First-principles data

At the PBEsol level, BaBiO3 [Pm-3m] (at 6 GPa) (remark: doubtful: the cells may differ in a second way, such as a distortion that only some of them made, so their differences needn't come from the stated change) shows a density of states within about 0.4 eV of the Fermi level of 0.141 states/eV per atom.
According to evGW@r2SCAN, CsRb₃Cd₄O₂Se₄ [P1, no. 1] has a calculated smallest direct gap of 2.869 eV.
According to OFR2, stannite Cu₂ZnGeSe₄ [I-42m, no. 121] (biaxially strained by -1% in the (100) plane) has an energy relative to the unstrained cell of 1.324 meV/atom and a mean in-plane stress, positive in tension of -0.806 GPa.
At the SCAN level, SiPd₂ [I4/mmm, no. 139] (under +1.12% shear between [100] and [001]) (remark: doubtful) shows a mean Fermi velocity of 8.268 10⁵ m/s.